{"compound": "wurtzite AlN", "space_group": "P63mc", "system": "Pt on Al's site, net spin 2 μB at charge -1 and 1 μB at charge -2", "method": "HSE06", "remark": "such energies were too low in their lab check", "vertical luminescence energy for conduction-band electron capture, initial defect charge -1 [eV]": 1.25, "vertical photoionization energy for electron emission from charge state -2 [eV]": 2.85, "vertical optical emission energy, defect to valence band, charge -2 before capture [eV]": 2.75, "E_opt (vertical), hole photoionization to the valence band from charge -1 [eV]": 4.35}
{"compound": "bixbyite In2O3", "space_group": "Ia-3, #206", "system": "Ir on the In site (IrIn), In sublattice position coordinated by 6 O atoms, mean separation 2.18 Å, total spin magnetization 3 μB (charge state +3), 2 μB (charge state +2)", "method": "HSE06", "remark": "such energies were too low in their lab check", "vertical luminescence energy for conduction-band electron capture, initial defect charge +3 [eV]": 1.57}
{"compound": "baddeleyite-type HfO2", "system": "O vacancy complexed with W on the Hf site (VO–WHf), O sublattice position coordinated by 3 Hf atoms, mean separation 2.08 Å, total spin magnetization 1 μB (charge state +3), 2 μB (charge state +2)", "method": "HISS", "remark": "the spin is unsure; the pair isn't bound at some charges; such values missed their lab check", "vertical luminescence energy for conduction-band electron capture, initial defect charge +3 [eV]": 2.11, "vertical photoionization energy for electron emission from charge state +2 [eV]": 4.42}
{"compound": "α-Al2O3", "space_group": "R-3c", "system": "Hf on Al's site next to interstitial H, net spin 0 μB at charge +2 and 1 μB at charge +1, in a metastable form at charge +1", "method": "HSE06", "remark": "one charge is never the lowest (negative U); the pair isn't bound at some charges; such energies were too low in their lab check", "vertical luminescence energy for conduction-band electron capture, initial defect charge +2 [eV]": 0.32, "vertical photoionization energy for electron emission from charge state +1 [eV]": 2.58, "vertical optical emission energy, defect to valence band, charge +1 before capture [eV]": 5.53, "E_opt (vertical), hole photoionization to the valence band from charge +2 [eV]": 7.79}
{"compound": "4H-SiC", "system": "C vacancy complexed with P on the C site (VC–PC), kk configuration on C sites, total magnetic moment 0 μ_B for q = +3 and 1 μ_B for q = +2", "method": "HISS", "remark": "the pair isn't bound at some charges; such values missed their lab check", "vertical luminescence energy for conduction-band electron capture, initial defect charge +3 [eV]": 1.84, "vertical photoionization energy for electron emission from charge state +2 [eV]": 3.10, "vertical optical emission energy, defect to valence band, charge +2 before capture [eV]": 0.58, "E_opt (vertical), hole photoionization to the valence band from charge +3 [eV]": 1.84}
{"compound": "diamond cubic Si", "system": "substitutional B atom complexed with a substitutional Al atom (BSi–AlSi), μ_tot(q = -1) = 1 μB, μ_tot(q = -2) = 0 μB", "method": "DD-r²SCAN", "remark": "the pair isn't bound at some charges; such values missed their lab check", "vertical luminescence energy for conduction-band electron capture, initial defect charge -1 [eV]": 0.53, "E_opt (vertical), hole photoionization to the valence band from charge -1 [eV]": 0.62}